Computed values

With rev-vdW-DF2, we obtain for breakdown of CHC(C)C already adsorbed on ruthenium (10-15) into CCC* and CH* a C–C separation in the transition state of the bond undergoing scission of 2.02 Å, a modulus of the imaginary harmonic frequency of the transition structure on a rigid slab of 366 1/cm, a net Bader charge of the adsorbate at the transition state of -1.44 e and a zero-point energy contribution to the forward activation barrier of -0.06 eV.
With rev-vdW-DF2, we obtain for the surface step from the adsorbed cyclopentadienyl ring to the CHCHCHCHCH adsorbate on iridium (111) a C–C separation in the transition state of the bond undergoing scission of 2.02 Å, a modulus of the imaginary harmonic frequency of the transition structure on a rigid slab of 478 1/cm, a net Bader charge of the adsorbate at the transition state of -0.24 e and a zero-point energy contribution to the forward activation barrier of -0.09 eV.